Computed values

tau-boride Co20Al3B6, N_B, 1 in 6 | DFT-PBEsol | cell parameter a: 10.31 Å | average distance from the impurity site to the 8 nearest atoms: 2.024 Å | change in average atomic volume: -0.520 %